Simulation summary

With r²SCAN ΔSCF on r²SCAN+rVV10 geometries, we obtain for a C atom (in a molecule with no bond to the surface; bonded to 3 H and O) of intact adsorbed MeOH on α-cristobalite SiO2(101) with 4.9 single silanols per nm² (coverage 0.61 per nm²) (remark: its lab check passed, but had no case like this) a core-level C 1s binding energy (from the vacuum level of the adsorbate-free surface, calibrated to one measured line) of 292.70 eV.
Calculations on hexagonal LaNiSb (space group P6_3/mmc) (relaxed using the r2SCAN functional) with PBEsol yield a ballistic conductance per area (across the (0001) plane) of 0.114 ×10¹⁵ S/m², a ballistic conductance per area (across the (10-10) plane) of 0.231 ×10¹⁵ S/m², a ballistic conductance per area (across the (11-20) plane) of 0.227 ×10¹⁵ S/m² and a ballistic conductance per area (across the (10-11) plane) of 0.221 ×10¹⁵ S/m².